Simulation summary

TiSi3VC5 (P3m1, no. 156)
functional: GAM
average DOS within approximately ±0.2 eV of the Fermi level: 0.348 states/eV per atom

Ni4AgGa (Cmmm, no. 65)
functional: r²SCAN
average DOS within approximately ±0.2 eV of the Fermi level: 1.196 states/eV per atom

MnFe2CoNi2 (Pmmm, no. 47), on the lattice of MnFe2PtNi2
functional: PBEsol
remark: doubtful
average DOS within approximately ±0.2 eV of the Fermi level: 1.181 states/eV per atom

TaCoIr (P6_3/mmc, no. 194)
functional: HISS
average DOS within approximately ±0.2 eV of the Fermi level: 0.422 states/eV per atom

NiTe2 (Cmcm, no. 63)
functional: LDA
average DOS within approximately ±0.2 eV of the Fermi level: 0.549 states/eV per atom

HfMoZr2Si4 (Pmmm, no. 47), on the lattice of HfMoW2Si4
functional: PBEsol
average DOS within approximately ±0.2 eV of the Fermi level: 0.462 states/eV per atom

Zr3TiAs4 (P3m1)
functional: rSCAN
average DOS within approximately ±0.2 eV of the Fermi level: 0.354 states/eV per atom

B2 HfRu
functional: rSCAN
average DOS within approximately ±0.2 eV of the Fermi level: 0.201 states/eV per atom
avg. Fermi velocity v_F: 7.343 10⁵ m/s